{"compound": "Co2NiAl", "space_group": "P4/mmm, no. 123", "method": "PBEsol+DMFT", "largest paramagnetic-state d-shell local moment at long times [μB]": 0.729, "max. instantaneous d moment [μB]": 1.544, "effective mass enhancement": 2.113}
{"compound": "ScSbSTe2", "space_group": "Cm, no. 8", "method": "PET-MAD-S 1.6 (machine-learned potential)", "remark": "without LO-TO splitting", "highest phonon wavenumber at q = 0 (without LO–TO splitting) [cm⁻¹]": 281}
{"compound": "Ti6NbAl5", "space_group": "P2/m, no. 10", "method": "DFT (PBEsol)", "mean atomic volume [Å3/atom]": 16.0}
{"compound": "LaYO3", "space_group": "Imma", "system": "-1% biaxial strain in the (100) plane", "method": "HSE06 hybrid DFT", "calculated band-gap energy [eV]": 5.39}
{"compound": "Nb8Fe", "space_group": "I4/mmm, no. 139", "method": "OFR2", "density of states within about 0.2 eV of the Fermi energy [states/eV per atom]": 0.994}
{"compound": "BaRh3Zn2", "space_group": "P6/mmm, no. 191", "system": "-3.6% equibiaxial strain in (0001), other strain components zero", "method": "HSE06 hybrid DFT", "energy relative to the unstrained structure [meV atom⁻¹]": 40.31, "⟨σ_∥⟩ (tension positive) [GPa]": -10.87}
{"compound": "LiFeS2", "space_group": "I-42d, no. 122", "method": "GW (G0W0 from HSE06)", "calculated band-gap energy [eV]": 3.39}
{"compound": "BaAg2", "space_group": "Cmmm", "method": "rVV10", "calculated band-gap energy [eV]": 0.00}
{"compound": "Ag4In4Se5S3", "space_group": "P1, no. 1", "system": "under biaxial strain of +1% in the (001) plane", "method": "DFT (PBEsol)", "mean atomic volume [Å3/atom]": 26.2}
{"compound": "Y2Ni2O7", "space_group": "Fd-3m", "method": "r2SCAN meta-GGA", "G_H [GPa]": 116.2, "Young's modulus E in the Hill approximation [GPa]": 293.9, "single-crystal elastic constant C11 [GPa]": 343.9, "single-crystal elastic constant C12 [GPa]": 139.3, "single-crystal elastic constant C44 [GPa]": 126.6}
{"compound": "C6H4BrNO2", "space_group": "P1", "system": "at 2 GPa", "method": "HSE06+D3(BJ)", "calculated band-gap energy [eV]": 3.94}
{"compound": "Hf5In3", "space_group": "Cmmm, no. 65", "method": "PET-OMAD-S (machine-learned potential)", "remark": "without LO-TO splitting", "highest phonon wavenumber at q = 0 (without LO–TO splitting) [cm⁻¹]": 161}
{"compound": "Pb2Cd3S3Se2", "space_group": "R3m, no. 160", "method": "TPSS", "calculated band-gap energy [eV]": 1.09}
{"compound": "Ta11NbCr4", "space_group": "Pm-3m, no. 221", "system": "uniaxial strain ε = +1% along [111]", "method": "r2SCAN meta-GGA", "lattice parameter along the a axis [Å]": 6.402, "D_calc [g/cm³]": 14.51, "mean distance to the closest neighbouring atom [Å]": 2.760, "smallest first-neighbour distance of niobium [Å]": 2.757, "longest Nb bond length in the first coordination shell [Å]": 2.787, "average strain perpendicular to the loading direction [%]": -0.416}
{"compound": "La2CoAuC", "space_group": "P4/mmm", "method": "r2SCAN meta-GGA", "heat of formation [eV/atom]": -0.49}
{"compound": "TaRuCoCu", "space_group": "Pmmm", "method": "DFT (PBEsol)", "incompressibility [GPa]": 251}
{"compound": "Fe2V2O7", "space_group": "C2/c, no. 15", "method": "HSE06 hybrid DFT", "largest local magnetic moment (spin contribution) [μB]": 3.403}
{"compound": "RbKH2S2O6", "space_group": "P1, no. 1", "system": "uniaxial strain ε = -1.5% along [001]", "method": "HSE06+BSE", "binding energy of the first direct exciton [eV]": 2.259, "spectral position of the lowest-energy bright exciton [eV]": 4.446, "index of refraction at 589 nm (excitons included)": 1.685}
{"compound": "AgZnTe2", "space_group": "Amm2, no. 38", "method": "DFT (PBEsol)", "density of states within about 0.4 eV of the Fermi energy [states/eV per atom]": 0.536, "total energy with respect to the I-42d-ordered phase [meV atom⁻¹]": -6.119}
{"compound": "Y3Sb2Se", "space_group": "Immm", "method": "DFT (PBEsol)", "mean atomic volume [Å3/atom]": 26.8}
{"compound": "Nb2Co3Cu", "space_group": "R-3m, no. 166", "system": "+2% equibiaxial strain in (10-10), other strain components zero", "method": "revTPSS", "density of states within about 0.2 eV of the Fermi energy [states/eV per atom]": 1.447}
{"compound": "Ti6PdSe2", "space_group": "P-62m, no. 189", "system": "lattice parameters set to Zr6PdSe2 values", "method": "HSEsol", "calculated band-gap energy [eV]": 0.00}
{"compound": "LaPtIn4Ga2", "space_group": "P4/mmm, no. 123", "system": "under biaxial strain of +3% in the (001) plane", "method": "DFT (PBEsol)", "density of states within about 0.2 eV of the Fermi energy [states/eV per atom]": 0.351, "energy relative to the unstrained structure [meV atom⁻¹]": 12.79, "⟨σ_∥⟩ (tension positive) [GPa]": 2.910}
{"compound": "Si2C3", "space_group": "R3m, no. 160", "method": "r2SCAN+rVV10", "density of states within about 0.2 eV of the Fermi energy [states/eV per atom]": 0.121}
{"compound": "HfPtS4", "space_group": "P1, no. 1", "system": "at 3 gigapascals", "method": "rev-vdW-DF2", "directionally averaged hole effective mass (harmonic mean) [mₑ]": 0.710}
{"compound": "InGa2AlP4", "space_group": "P-42m, no. 111", "method": "SOGGA11", "mean atomic volume [Å3/atom]": 21.7}
{"compound": "Sc3SbIn2F14", "space_group": "Imm2, no. 44", "method": "optB88-vdW", "mean atomic volume [Å3/atom]": 15.4}
{"compound": "Sc6ZrTa", "space_group": "Pmm2, no. 25", "method": "r2SCAN meta-GGA", "mean atomic volume [Å3/atom]": 23.1}
{"compound": "Ta4Mo3", "space_group": "P6/mmm, no. 191", "method": "r2SCAN meta-GGA", "incompressibility [GPa]": 226}
{"compound": "LiCu3ZrTe4", "space_group": "P-43m, no. 215", "system": "under +2.4% shear between [001] and [110]", "method": "r2SCAN-L", "median energy of optical transitions [eV]": 3.961}
{"compound": "Na2Cd2GeSn", "space_group": "P-6m2, no. 187", "method": "DFT (PBEsol)", "mean atomic volume [Å3/atom]": 23.0}
{"compound": "C30H18", "space_group": "C2/c", "system": "at 6 GPa", "method": "HSE06+D3", "longest H bond length in the first coordination shell [Å]": 1.080, "change in cell volume [%]": -20.94}